Computed values

Compound  Space group  Theory  Result
Ca<sub>2</sub>Zn<sub>2</sub>I  P6<sub>3</sub>/mmc, no. 194  r²SCAN+rVV10  states at the Fermi level 0.45 per eV per atom
MgHf<sub>4</sub>In<sub>5</sub>  P4/mmm, no. 123  DFT (r2SCAN)  reflectance (450 nm) 52 %; reflectance (550 nm) 54 %; reflectance (633 nm) 52 %; reflectance (650 nm) 52 %
Rb<sub>3</sub>TlV<sub>2</sub>O<sub>8</sub>  P-3m1, no. 164  DFT (r2SCAN)  mean Bader basin volume (Rb) 24.9 Å³; mean Bader basin volume (Tl) 15.0 Å³; mean Bader basin volume (V) 7.5 Å³; mean Bader basin volume (O) 16.9 Å³
Au<sub>2</sub>B<sub>2</sub>SeS<sub>3</sub>  C2, no. 5  DFT (r2SCAN)  electrons per atom (filled shells, Au 5d) 9.7; band centre from the valence band top (filled shells, Au 5d) -3.40 eV; electrons per atom (filled shells, B 2p) 2.3; electrons per atom (filled shells, Se 4p) 4.3; band centre from the valence band top (filled shells, Se 4p) -3.98 eV; electrons per atom (filled shells, S 3p) 4.4
NaSbBr<sub>4</sub>  C2/c, no. 15  r²SCAN+rVV10  hole mass (along b) 1.2 m_e; hole mass (at 12° from c) 1.4 m_e; hole mass (at 12° from the normal to the bc plane) 6.7 m_e
MgV<sub>8</sub>(PO<sub>4</sub>)<sub>12</sub>  P1, no. 1  r²SCAN+U shifted to the HSE06 gap  refractive index at 589 nm (at 17° from b) 2.28; refractive index at 589 nm (at 23° from c) 2.32; refractive index at 589 nm (at 27° from a) 2.49
Cs<sub>2</sub>TlHg<sub>2</sub>F<sub>7</sub>  I4/mmm, no. 139  r²SCAN + SOC  valence spin splitting 0.00 meV; valence spin splitting coefficient α 0.00 eV Å; conduction spin splitting 0.00 meV; conduction spin splitting coefficient α 0.00 eV Å
Cs2UI4F2  C2/m, #12  hybrid DFT (HSE06)  calculated band gap 3.38 eV